DFT results

According to DFT-PBEsol, Al diffusion along the Σ11 (113)[1-10] symmetric tilt grain boundary in fcc Rh (remark: the same calculation in r2SCAN missed its lab check) has a migration energy of the Al–vacancy pair on Rh sites along [1-10] of 0.94 eV, a migration energy of the Al–vacancy pair on Rh sites along [33-2] of 1.79 eV, an Em of the Al interstitial/interstitialcy along [1-10] of 2.11 eV and an Em of the Al interstitial/interstitialcy along [33-2] of 2.21 eV.